DFT results

| compound | space group | theory | result |
|---|---|---|---|
| Na2CoAuH6 | P-3m1, trigonal | r2SCAN | modulus of the cobalt nuclear quadrupole coupling e²Qq/h 38.8 MHz; highest NQR transition frequency for Co 8.32 MHz; EFG tensor eigenvalue V_zz for H 0.97 ×10²¹ V/m²; (V_xx − V_yy)/V_zz at the H site 0.07; modulus of the hydrogen nuclear quadrupole coupling e²Qq/h 0.067 MHz; highest NQR transition frequency for H 0.051 MHz |
| BaIn3Ga | I4mm, tetragonal | r2SCAN | modulus of the gallium nuclear quadrupole coupling e²Qq/h 4.96 MHz; highest NQR transition frequency for Ga 2.48 MHz |
| Y6CrBi2 | P-62m, hexagonal | r2SCAN+rVV10 | modulus of the bismuth nuclear quadrupole coupling e²Qq/h 0.410 MHz; highest NQR transition frequency for Bi 0.068 MHz |
| SrRu2Si2 | I4/mmm, tetragonal | r2SCAN | modulus of the ruthenium nuclear quadrupole coupling e²Qq/h 101 MHz; highest NQR transition frequency for Ru 30.4 MHz; EFG tensor eigenvalue V_zz for Si 4.06 ×10²¹ V/m²; (V_xx − V_yy)/V_zz at the Si site 0.00 |
| LaCoSiN | P4/nmm | r2SCAN | modulus of the nitrogen nuclear quadrupole coupling e²Qq/h 0.098 MHz; highest NQR transition frequency for N 0.073 MHz |
| SrMg4Ni | Pmma, orthorhombic | r2SCAN | modulus of the nickel nuclear quadrupole coupling e²Qq/h 5.40 MHz; highest NQR transition frequency for Ni 2.73 MHz |
| Rb2KWCl8 | P-1 | r2SCAN+U+rVV10 | modulus of the potassium nuclear quadrupole coupling e²Qq/h 6.46 MHz; highest NQR transition frequency for K 3.35 MHz; EFG tensor eigenvalue V_zz for W 22.2 ×10²¹ V/m²; (V_xx − V_yy)/V_zz at the W site 0.22 |
| Ti2V2Ga3 | Cmmm, orthorhombic | r2SCAN | modulus of the vanadium nuclear quadrupole coupling e²Qq/h 1.74 MHz; highest NQR transition frequency for V 0.346 MHz |
| Nb3Mo3Si2 | R32, rhombohedral | r2SCAN | modulus of the molybdenum nuclear quadrupole coupling e²Qq/h 5.57 MHz; highest NQR transition frequency for Mo 1.67 MHz; EFG tensor eigenvalue V_zz for Si 0.04 ×10²¹ V/m²; (V_xx − V_yy)/V_zz at the Si site 0.00 |
| Zn2GaTaN4 | Pmn21, orthorhombic | r2SCAN | modulus of the gallium nuclear quadrupole coupling e²Qq/h 9.20 MHz; highest NQR transition frequency for Ga 4.82 MHz; EFG tensor eigenvalue V_zz for Ta -11.7 ×10²¹ V/m²; (V_xx − V_yy)/V_zz at the Ta site 0.77; modulus of the tantalum nuclear quadrupole coupling e²Qq/h 900 MHz; highest NQR transition frequency for Ta 181 MHz |
| CsK2LaBr6 | R3 | r2SCAN+rVV10 | modulus of the lanthanum nuclear quadrupole coupling e²Qq/h 5.26 MHz; highest NQR transition frequency for La 1.13 MHz |
| Mg2ZrAg | P4/mmm, tetragonal | r2SCAN | modulus of the zirconium nuclear quadrupole coupling e²Qq/h 4.42 MHz; highest NQR transition frequency for Zr 1.18 MHz |
| MgNiP4O12 | C2/c, monoclinic | r2SCAN+U | modulus of the nickel nuclear quadrupole coupling e²Qq/h 10.0 MHz; highest NQR transition frequency for Ni 5.02 MHz |
| CrCoAs2 | P-3m1, trigonal | r2SCAN | modulus of the cobalt nuclear quadrupole coupling e²Qq/h 17.3 MHz; highest NQR transition frequency for Co 3.70 MHz; EFG tensor eigenvalue V_zz for As 4.66 ×10²¹ V/m²; (V_xx − V_yy)/V_zz at the As site 0.01; modulus of the arsenic nuclear quadrupole coupling e²Qq/h 35.1 MHz; highest NQR transition frequency for As 17.5 MHz |
| ZrTiNi2 | Amm2, orthorhombic | r2SCAN | modulus of the titanium nuclear quadrupole coupling e²Qq/h 4.14 MHz; highest NQR transition frequency for Ti 0.823 MHz |
| Ca2Pt3Ga | R-3m, rhombohedral | r2SCAN | modulus of the gallium nuclear quadrupole coupling e²Qq/h 24.5 MHz; highest NQR transition frequency for Ga 12.2 MHz |
| Ba2LuCrO6 | Fm-3m, cubic | r2SCAN+U | modulus of the lutetium nuclear quadrupole coupling e²Qq/h 109 MHz; highest NQR transition frequency for Lu 23.3 MHz; EFG tensor eigenvalue V_zz for Cr -9.57 ×10²¹ V/m²; (V_xx − V_yy)/V_zz at the Cr site 0.00; modulus of the chromium nuclear quadrupole coupling e²Qq/h 34.7 MHz; highest NQR transition frequency for Cr 17.4 MHz |
| InRuF6 | R-3 | r2SCAN | modulus of the ruthenium nuclear quadrupole coupling e²Qq/h 229 MHz; highest NQR transition frequency for Ru 68.6 MHz; EFG tensor eigenvalue V_zz for F 14.3 ×10²¹ V/m²; (V_xx − V_yy)/V_zz at the F site 0.23 |
| Au8Zn2Ga | C2/m | r2SCAN | modulus of the gallium nuclear quadrupole coupling e²Qq/h 32.5 MHz; highest NQR transition frequency for Ga 18.5 MHz |
| VGaSn | Pnma, orthorhombic | r2SCAN | modulus of the gallium nuclear quadrupole coupling e²Qq/h 49.4 MHz; highest NQR transition frequency for Ga 26.1 MHz; EFG tensor eigenvalue V_zz for Sn -23.4 ×10²¹ V/m²; (V_xx − V_yy)/V_zz at the Sn site 0.45 |
| Sc6ZnBi2 | P-62m, hexagonal | r2SCAN | modulus of the bismuth nuclear quadrupole coupling e²Qq/h 38.1 MHz; highest NQR transition frequency for Bi 6.36 MHz |
| Zn2AlCr3Se8 | R-3m, rhombohedral | r2SCAN | modulus of the aluminum nuclear quadrupole coupling e²Qq/h 0.704 MHz; highest NQR transition frequency for Al 0.211 MHz; EFG tensor eigenvalue V_zz for Cr -0.72 ×10²¹ V/m²; (V_xx − V_yy)/V_zz at the Cr site 0.86; modulus of the chromium nuclear quadrupole coupling e²Qq/h 2.61 MHz; highest NQR transition frequency for Cr 1.46 MHz |
| Na(H2)(SH) | Pmc21, orthorhombic | r2SCAN+rVV10 | modulus of the sulfur nuclear quadrupole coupling e²Qq/h 30.9 MHz; highest NQR transition frequency for S 15.5 MHz |
| K3La3PaS8 | R-3m | r2SCAN+rVV10 | modulus of the lanthanum nuclear quadrupole coupling e²Qq/h 38.9 MHz; highest NQR transition frequency for La 8.28 MHz |